| Compound | Symmetry | Case | Functional | Remark | Result |
|---|---|---|---|---|---|
| triclinic CaTi2O5 | P-1, triclinic | - | GGA-PBEsol | - | volume 12.2 Å³/atom |
| trigonal Hf5TiC3N3 | P3m1, trigonal | - | GGA-PBEsol | - | density of states within about 0.4 eV of the Fermi level 0.249 states/eV per atom |
| Cd5HgSe6 | P31m | - | vdW-DF2 | - | formation energy -0.58 eV/atom |
| monoclinic Fe6PtNi2 | C2/m, monoclinic | - | GGA-PBEsol | - | lattice constant a 11.15 Å; lattice constant b 3.556 Å; lattice constant c 5.588 Å; density 10.32 g/cm³; mean distance to the nearest neighbour 2.464 Å; β of the conventional cell 109.9 ° |
| cubic Cs2SnHgBr6 | Fm-3m, cubic | V_Sn (q = 0) defect, 40-atom cell, from the pure elements | r²SCAN | doubtful | formation energy 0.99 eV |
| orthorhombic TaNb2W2Si10(0 1 0) | Fmmm, orthorhombic | 8.0 Å film | vdW-DF-cx | doubtful: it includes the strain energy of another functional's geometry | surface energy 2.45 J/m2 |
| tetragonal ScTi2Ga4(1 0 1) | I4/mmm, tetragonal | 16.6 Å film | r2SCAN+SOC | - | density of states within about 0.2 eV of the Fermi level 0.822 states/eV per atom |
| tetragonal Hf5TiRh4(1 0 1) | P4/mmm, tetragonal | 9.6 Å film | HSEsol | doubtful: it includes the strain energy of another functional's geometry | surface energy 2.51 J/m2 |
| V5MoMn4 | P4/mmm | (110) surface, 8.1 Å film | GGA-PBEsol | - | density of states within about 0.2 eV of the Fermi level 0.967 states/eV per atom |
| monoclinic ScAlN2 | C2/m, monoclinic | - | GGA-PBEsol | - | calculated widest gap near the Fermi level 0.700 eV; calculated gap between filled and empty levels 0.700 eV |
| triclinic Sn6Te7S2 | P1, triclinic | - | r2SCAN+rVV10 | - | density of states within about 0.4 eV of the Fermi level 0.425 states/eV per atom; energy of mixing from Sn2Te3 and Sn2S3 in the R-3m structure 24.61 meV/atom |
| Cu3Au-type PtCu3 | - | Lu_Pt defect, 1 in 8 | r²SCAN | - | density of states within about 0.4 eV of the Fermi level 0.362 states/eV per atom |
| orthorhombic Nb5Ir7 | Pmm2, orthorhombic | - | LAK | - | density of states within about 0.4 eV of the Fermi level 0.739 states/eV per atom |
| orthorhombic PbCd3SSe3 | Pmm2, orthorhombic | Sb_Pb defect, 1 in 4 | DFT-LDA | - | net spin moment of the cell 0.997 μB; largest spin moment on one atom 0.251 μB |
| Ca2Zn3 | Immm | (100) surface, 6.6 Å film | BEEF-vdW | doubtful: it includes the strain energy of another functional's geometry | surface energy 0.74 J/m2 |
| rhombohedral Sr2NiGe | R3m, rhombohedral | Zn_Ge defect, 1 in 7 | MS-PBEl | doubtful: it includes the strain energy of another functional's geometry | substitution energy 1.06 eV |
| stannite Cu2CdGeS4 | - | Cu_Cd (q = 0) defect, 32-atom cell, from the pure elements | DFT-LDA | doubtful: it includes the strain energy of another functional's geometry | formation energy 1.08 eV |
| Li2NiO2 | - | (0001)-oriented film, about 10 Å thick, with Ag for the outermost Li | r²SCAN | - | net magnetic moment 0.37 μB/atom |
| monoclinic Ga2Ti2O7(0 1 0) | P21/c, monoclinic | 4.9 Å film | r²SCAN | - | ionization energy 7.30 eV |
| rhombohedral Sr2BiSbO6 | R3, rhombohedral | - | HSE | - | mean electron effective mass 0.86 m_e |
| monoclinic NbV2Cr | C2/m, monoclinic | - | GGA-PBEsol | - | lattice constant a 5.273 Å; lattice constant b 8.493 Å; lattice constant c 2.986 Å; density 7.489 g/cm³; mean distance to the nearest neighbour 2.530 Å; mean distance from V to its 14 nearest neighbours 2.786 Å |
| orthorhombic ZrNbCN | Pmm2, orthorhombic | Se_N defect (next to 4 Nb and 2 Zr), 1 in 8 | HSE | - | substitution energy 2.85 eV |
| rhombohedral AcGaF6(11-20) | R-3m, rhombohedral | 3.6 Å film | HSE | - | ionization energy 10.39 eV |
| Ti3VTe8 | R-3m | sheet, 2 layers | HSE06+D3(BJ) | - | work function 5.25 eV |
| trigonal InAl3N2P2(11-20) | P3m1, trigonal | 5.3 Å film | HSE | - | calculated band gap 1.71 eV |
| W4Mo4Cr | Fmmm | (001) surface, 13.2 Å film | r²SCAN | - | density of states within about 0.2 eV of the Fermi level 0.714 states/eV per atom |
| Ba2PtAs2 | C2/m | (010) surface, 4.3 Å film | vdW-DF3-opt1 | - | electron affinity 2.49 eV |
| Ba3Er2O5Cl2 | I4/mmm | neutral O vacancy (6-fold site), 24-atom cell, from the pure elements | r²SCAN | doubtful: the cell isn't fully relaxed | formation energy 7.75 eV |
| Mg4ZnNi3O8 | P-6m2 | - | AM05+U | - | net magnetic moment 0.38 μB/atom |
| rhombohedral Sr2BiI(11-20) | R-3m, rhombohedral | 9.7 Å film | HSE | - | surface energy 0.49 J/m2 |
| tetragonal W5Mo(1 1 0) | P4/mmm, tetragonal | 4.5 Å film | r²SCAN | - | mean distance to the nearest neighbour 2.585 Å; distance between the film's outermost nuclei 2.103 Å; shortest distance between two atoms 2.583 Å |
| orthorhombic Ni4ZnO5(0 0 1) | Immm, orthorhombic | 7.3 Å film | r²SCAN | not the ground state | work function 4.30 eV |